Crystal  Symmetry  Case  Theory  Remark  Result
zinc-blende AlP  F-43m  Pt on Al's site, in the growth that favours it most, with chemical potentials relative to the elements of -1.29 eV for Pt and -0.95 eV for Al  r2SCAN with HSE06 band edges  an unsure finite-size correction; not checked against measurements  formation energy with Fermi level at valence band top (charge -3) 9.49 eV
ordered Mg0.25Zn0.75Se  P-43m, No. 215  Ge_Mg center, ordered phase of the alloy, optimal growth conditions for incorporation, chemical potentials of 0 eV (Ge) and -2.42 eV (Mg) relative to their elemental references  r2SCAN with HSE06 band edges  not checked against measurements  formation energy with Fermi level at valence band top (charge +2) -1.53 eV; formation energy with Fermi level at valence band top (charge +1) -0.33 eV; formation energy with Fermi level at valence band top (charge 0) 1.17 eV; formation energy with Fermi level at valence band top (charge -1) 4.46 eV; formation energy with Fermi level in mid gap 0.99 eV
zinc-blende GaP  -  Ar_i center, at the chemical-potential limit giving the lowest formation energy, Δμ(Ar) = 0 eV (elemental reference)  r2SCAN with HSE06 band edges  a lower state may be missing; not checked against measurements  formation energy with Fermi level at valence band top (charge +2) 4.55 eV; formation energy with Fermi level at valence band top (charge +1) 5.83 eV; formation energy with Fermi level at valence band top (charge 0) 5.90 eV; formation energy with Fermi level in mid gap 5.90 eV
ordered Mg0.5Zn0.5Se  P-4m2, No. 115  Hf_Zn center, ordered phase of the alloy, optimal growth conditions for incorporation, chemical potentials of -1.33 eV (Hf) and -0.01 eV (Zn) relative to their elemental references  r2SCAN+rVV10 with HSE06 band edges  not checked against measurements  formation energy with Fermi level at valence band top (charge +2) -1.74 eV; formation energy with Fermi level at valence band top (charge +1) 0.23 eV; formation energy with Fermi level at valence band top (charge 0) 2.85 eV; formation energy with Fermi level at valence band top (charge -1) 5.96 eV; formation energy with Fermi level in mid gap 1.21 eV
ordered Mg0.75Cd0.25Te  P-43m, No. 215  Ni_Cd center, ordered phase of the alloy, optimal growth conditions for incorporation, chemical potentials of -0.01 eV (Ni) and -0.63 eV (Cd) relative to their elemental references  r2SCAN+rVV10 with HSE06 band edges  not checked against measurements  formation energy with Fermi level at valence band top (charge +1) 0.67 eV; formation energy with Fermi level at valence band top (charge 0) 0.99 eV; formation energy with Fermi level at valence band top (charge -1) 2.83 eV; formation energy with Fermi level at valence band top (charge -2) 6.11 eV; formation energy with Fermi level in mid gap 0.99 eV
MgAl2O4 spinel  Fd-3m, No. 227  Ca_Al center, under the most favourable growth conditions for the dopant, Δμ_Ca = -5.35 eV and Δμ_Al = -6.77 eV relative to the elemental phases  r2SCAN with HSE06 band edges  not converged with the cell's size; not checked against measurements  formation energy with Fermi level at valence band top (charge -1) 4.78 eV; formation energy with Fermi level in mid gap 1.19 eV
alpha-Ga2O3  R-3c  interstitial Pd, in the growth that favours it most, with chemical potentials relative to the elements of 0 eV for Pd  r2SCAN with HSE06 band edges  a lower state may be missing; an unsure finite-size correction; not checked against measurements  formation energy with Fermi level at valence band top (charge +4) -4.07 eV; formation energy with Fermi level at valence band top (charge +3) -2.26 eV
zinc-blende GaSb  -  I_Sb center, under the most favourable growth conditions for the dopant, Δμ_I = -1.06 eV and Δμ_Sb = -0.42 eV relative to the elemental phases  r2SCAN+rVV10 with HSE06 band edges  an unsure finite-size correction; not checked against measurements  formation energy with Fermi level at valence band top (charge +2) 1.16 eV; formation energy with Fermi level at valence band top (charge 0) 2.63 eV; formation energy with Fermi level at valence band top (charge -1) 3.67 eV; formation energy with Fermi level at valence band top (charge -2) 4.48 eV; formation energy with Fermi level at valence band top (charge -3) 6.08 eV; formation energy with Fermi level in mid gap 2.04 eV
zircon-type ZrSiO4  -  Ag_Si center, each chemical potential set to the energy per atom of the pure element  HSE06  not checked against measurements  formation energy with Fermi level at valence band top (charge -3) 21.87 eV
ordered Hf0.5Zr0.5O2  Cmmm, No. 65  K_Hf center, under the most favourable growth conditions for the dopant, Δμ_K = -2.19 eV and Δμ_Hf = -9.21 eV relative to the elemental phases  r2SCAN with HSE06 band edges  the host itself is unstable; the chemical potentials are unsure; not checked against measurements  formation energy with Fermi level at valence band top (charge -1) 8.09 eV; formation energy with Fermi level at valence band top (charge -3) 9.51 eV; formation energy with Fermi level in mid gap 1.56 eV
ordered Mg0.125Zn0.875Se  F-43m, No. 216  Ir_Mg center, ordered phase of the alloy, optimal growth conditions for incorporation, chemical potentials of 0 eV (Ir) and -2.32 eV (Mg) relative to their elemental references  r2SCAN with HSE06 band edges  the defect may not keep this charge in a larger cell; not checked against measurements  formation energy with Fermi level at valence band top (charge -2) 7.36 eV
Si2CN4  Aea2, No. 41  Ni_Si center, μ_Ni − μ_Ni(elemental) = 0 eV, μ_Si − μ_Si(elemental) = -2.98 eV  r2SCAN with HSE06 band edges  the host itself is unstable; the chemical potentials are unsure; not checked against measurements  formation energy with Fermi level at valence band top (charge +1) 3.00 eV; formation energy with Fermi level at valence band top (charge 0) 3.58 eV; formation energy with Fermi level at valence band top (charge -1) 4.87 eV; formation energy with Fermi level at valence band top (charge -2) 7.85 eV; formation energy with Fermi level in mid gap 1.98 eV